The La_Zr–N_O complex in monoclinic ZrO2 (most favourable atomic arrangement for each defect charge) was studied in HSE06 hybrid DFT (remark: the supercell may bias an open shell's anisotropy; not checked against measurements), where its shift of the defect formation energy on -1.5% hydrostatic volume change, q = +1, Fermi level pinned at the valence band maximum equals 300 meV, its shift of the defect formation energy on +1.5% hydrostatic volume change, q = +1, Fermi level pinned at the valence band maximum equals -308 meV, its formation enthalpy change of the defect in charge state +1 with -2% equibiaxial strain in the (001) plane, Fermi energy at the valence-band edge equals 474 meV, its formation enthalpy change of the defect in charge state +1 with +2% equibiaxial strain in the (001) plane, Fermi energy at the valence-band edge equals -621 meV, its ΔE^f (q = +1, EF = Ev, σ ∥ [100], ε = -1%) equals 122 meV and its ΔE^f (q = +1, EF = Ev, σ ∥ [100], ε = +1%) equals -129 meV.
The As_Si–S_O complex in α-quartz SiO2 (most favourable atomic arrangement for each defect charge) was studied in HSE06 hybrid DFT (remark: the supercell may bias an open shell's anisotropy; not checked against measurements), where its change in defect formation energy at -1.5% volumetric strain under hydrostatic deformation, charge state 0 equals 96 meV, its change in defect formation energy at +1.5% volumetric strain under hydrostatic deformation, charge state 0 equals -92 meV, its ΔE_form (-2% biaxial strain, (001) plane, q = 0) equals 202 meV, its ΔE_form (+2% biaxial strain, (001) plane, q = 0) equals -190 meV, its formation energy at -1% strain under [100] uniaxial stress relative to the unstrained crystal, charge state 0, energetically most favourable orientation equals 43 meV and its formation energy at +1% strain under [100] uniaxial stress relative to the unstrained crystal, charge state 0, energetically most favourable orientation equals -59 meV.
The Be_Ga–S_As complex in GaAs (most favourable atomic arrangement for each defect charge) was studied in HSE06 hybrid DFT, where its change in defect formation energy at -1.5% volumetric strain under hydrostatic deformation, charge state 0 equals -118 meV, its change in defect formation energy at +1.5% volumetric strain under hydrostatic deformation, charge state 0 equals 112 meV, its ΔE_form (-2% biaxial strain, (001) plane, q = 0) equals -189 meV, its ΔE_form (+2% biaxial strain, (001) plane, q = 0) equals 164 meV, its strain-induced shift in formation energy for charge state q = 0, uniaxial stress along [110], ε = -1% equals -45 meV and its strain-induced shift in formation energy for charge state q = 0, uniaxial stress along [110], ε = +1% equals 42 meV.
Within HSE06 hybrid DFT, the La_Hf–H_i complex in zircon-type HfSiO4 (most favourable atomic arrangement for each defect charge) (remark: the supercell may bias an open shell's anisotropy; not checked against measurements) is found to have a shift of the defect formation energy on -1.5% hydrostatic volume change, q = +1, Fermi level pinned at the valence band maximum of 410 meV, a shift of the defect formation energy on +1.5% hydrostatic volume change, q = +1, Fermi level pinned at the valence band maximum of -405 meV, a formation enthalpy change of the defect in charge state +1 with -2% equibiaxial strain in the (001) plane, Fermi energy at the valence-band edge of 644 meV, a strain-induced shift in formation energy for the lowest-energy defect orientation, uniaxial stress along [100], -1% strain, q = +1, EF = E_VBM of 117 meV and a strain-induced shift in formation energy for the lowest-energy defect orientation, uniaxial stress along [100], +1% strain, q = +1, EF = E_VBM of -179 meV.
Within HSE06 hybrid DFT, the Y_Al–v_N complex in AlN (most favourable atomic arrangement for each defect charge) (remark: the spin is unsure; not checked against measurements) is found to have a shift of the defect formation energy on -1.5% hydrostatic volume change, q = -1, Fermi level pinned at the valence band maximum of 224 meV, a shift of the defect formation energy on +1.5% hydrostatic volume change, q = -1, Fermi level pinned at the valence band maximum of -228 meV, a formation enthalpy change of the defect in charge state -1 with -2% equibiaxial strain in the (001) plane, Fermi energy at the valence-band edge of 659 meV, a formation enthalpy change of the defect in charge state -1 with +2% equibiaxial strain in the (001) plane, Fermi energy at the valence-band edge of -724 meV, a strain-induced shift in formation energy for the lowest-energy defect orientation, uniaxial stress along [100], -1% strain, q = -1, EF = E_VBM of 111 meV and a strain-induced shift in formation energy for the lowest-energy defect orientation, uniaxial stress along [100], +1% strain, q = -1, EF = E_VBM of -157 meV.
An Ag_Zn center in ZnO (most favourable atomic arrangement for each defect charge) was studied in HSE06 hybrid DFT (remark: not checked against measurements), where its shift of the defect formation energy on -1.5% hydrostatic volume change, q = -1, Fermi level pinned at the valence band maximum equals 101 meV, its shift of the defect formation energy on +1.5% hydrostatic volume change, q = -1, Fermi level pinned at the valence band maximum equals -101 meV, its formation enthalpy change of the defect in charge state -1 with -2% equibiaxial strain in the (001) plane, Fermi energy at the valence-band edge equals 93 meV, its formation enthalpy change of the defect in charge state -1 with +2% equibiaxial strain in the (001) plane, Fermi energy at the valence-band edge equals -139 meV, its strain-induced shift in formation energy for the lowest-energy defect orientation, uniaxial stress along [100], -1% strain, q = -1, EF = E_VBM equals -2 meV and its strain-induced shift in formation energy for the lowest-energy defect orientation, uniaxial stress along [100], +1% strain, q = -1, EF = E_VBM equals -35 meV.
Within HSE06 hybrid DFT, the Al_Si–P_C complex in 4H-SiC in P6_3mc (most favourable atomic arrangement for each defect charge) (remark: not checked against measurements) is found to have a change in defect formation energy at -1.5% volumetric strain under hydrostatic deformation, charge state 0 of 321 meV, a change in defect formation energy at +1.5% volumetric strain under hydrostatic deformation, charge state 0 of -314 meV, a ΔE_form (-2% biaxial strain, (001) plane, q = 0) of 847 meV, a ΔE_form (+2% biaxial strain, (001) plane, q = 0) of -807 meV, a strain-induced shift in formation energy for charge state q = 0, uniaxial stress along [100], ε = -1% of 163 meV and a strain-induced shift in formation energy for charge state q = 0, uniaxial stress along [100], ε = +1% of -164 meV.
Within HSE06 hybrid DFT, the W_Hf–Y_Hf complex in monoclinic HfO2 (most favourable atomic arrangement for each defect charge) (remark: not checked against measurements) is found to have a shift of the defect formation energy on -1.5% hydrostatic volume change, q = +1, Fermi level pinned at the valence band maximum of 9 meV, a shift of the defect formation energy on +1.5% hydrostatic volume change, q = +1, Fermi level pinned at the valence band maximum of -40 meV, a formation enthalpy change of the defect in charge state +1 with -2% equibiaxial strain in the (001) plane, Fermi energy at the valence-band edge of -85 meV, a formation enthalpy change of the defect in charge state +1 with +2% equibiaxial strain in the (001) plane, Fermi energy at the valence-band edge of -64 meV, a ΔE^f (q = +1, EF = Ev, σ ∥ [100], ε = -1%) of -24 meV and a ΔE^f (q = +1, EF = Ev, σ ∥ [100], ε = +1%) of 17 meV.
A Hg_Ga center in CuAu-type InGaAs2 (atomically ordered alloy, global-minimum geometry for each charge state q) was studied in HSE06 hybrid DFT (remark: not checked against measurements), where its shift of the defect formation energy on -1.5% hydrostatic volume change, q = -1, Fermi level pinned at the valence band maximum equals 62 meV, its shift of the defect formation energy on +1.5% hydrostatic volume change, q = -1, Fermi level pinned at the valence band maximum equals -60 meV, its formation enthalpy change of the defect in charge state -1 with -2% equibiaxial strain in the (001) plane, Fermi energy at the valence-band edge equals 31 meV, its formation enthalpy change of the defect in charge state -1 with +2% equibiaxial strain in the (001) plane, Fermi energy at the valence-band edge equals -84 meV, its ΔE_form (-1% strain, uniaxial stress ∥ [100] of tetragonal cell, q = -1, EF at VBM) equals -30 meV and its ΔE_form (+1% strain, uniaxial stress ∥ [100] of tetragonal cell, q = -1, EF at VBM) equals -46 meV.
A Re_Al center in α-Al2O3 (most favourable atomic arrangement for each defect charge) was studied in HSE06 hybrid DFT (remark: the supercell may bias an open shell's anisotropy; not checked against measurements), where its shift of the defect formation energy on -1.5% hydrostatic volume change, q = -1, Fermi level pinned at the valence band maximum equals 248 meV, its shift of the defect formation energy on +1.5% hydrostatic volume change, q = -1, Fermi level pinned at the valence band maximum equals -240 meV, its formation enthalpy change of the defect in charge state -1 with -2% equibiaxial strain in the (001) plane, Fermi energy at the valence-band edge equals 385 meV, its formation enthalpy change of the defect in charge state -1 with +2% equibiaxial strain in the (001) plane, Fermi energy at the valence-band edge equals -737 meV, its strain-induced shift in formation energy for the lowest-energy defect orientation, uniaxial stress along [100], -1% strain, q = -1, EF = E_VBM equals 67 meV and its strain-induced shift in formation energy for the lowest-energy defect orientation, uniaxial stress along [100], +1% strain, q = -1, EF = E_VBM equals -127 meV.
Within HSE06 hybrid DFT, a Ga_Sb center in GaSb (most favourable atomic arrangement for each defect charge) (remark: not checked against measurements) is found to have a shift of the defect formation energy on -1.5% hydrostatic volume change, q = -2, Fermi level pinned at the valence band maximum of -40 meV, a shift of the defect formation energy on +1.5% hydrostatic volume change, q = -2, Fermi level pinned at the valence band maximum of 33 meV, a change in defect formation energy at -2% biaxial strain in the (001) plane, most favorable orientation, charge state -2, Fermi level at the VBM of -232 meV, a change in defect formation energy at +2% biaxial strain in the (001) plane, most favorable orientation, charge state -2, Fermi level at the VBM of -238 meV, a strain-induced shift in formation energy for the lowest-energy defect orientation, uniaxial stress along [110], -1% strain, q = -2, EF = E_VBM of -136 meV and a strain-induced shift in formation energy for the lowest-energy defect orientation, uniaxial stress along [110], +1% strain, q = -2, EF = E_VBM of -55 meV.
The Mg_C–Si_C complex in C in Fd-3m (most favourable atomic arrangement for each defect charge) was studied in HSE06 hybrid DFT, where its change in defect formation energy at -1.5% volumetric strain under hydrostatic deformation, charge state 0 equals 667 meV, its change in defect formation energy at +1.5% volumetric strain under hydrostatic deformation, charge state 0 equals -655 meV, its change in defect formation energy at -2% biaxial strain in the (001) plane, most favorable orientation, charge state 0 equals 1566 meV, its change in defect formation energy at +2% biaxial strain in the (001) plane, most favorable orientation, charge state 0 equals -1538 meV, its formation energy at -1% strain under [110] uniaxial stress relative to the unstrained crystal, charge state 0, energetically most favourable orientation equals 207 meV and its formation energy at +1% strain under [110] uniaxial stress relative to the unstrained crystal, charge state 0, energetically most favourable orientation equals -553 meV.